crystal; symmetry; case; method; mean density of states in a window of roughly ±0.4 eV centred on E_F [states/eV per atom]
As₃Ir₆SiSr; No. 187; neutral antisite Ir on the As sublattice (IrAs), 33-atom host supercell; PBEsol; 0.516
Al₇Cu₂LaY₂; No. 12; neutral antisite La on the Al sublattice (LaAl) (6-fold site), 36-atom host supercell; SG4; 0.453
A15 Mo3Ge; Pm-3n; Ni substituting for Ge, 12.5% Ni; HSE12; 0.364
V6WSi; Pm-3; -; TM; 0.940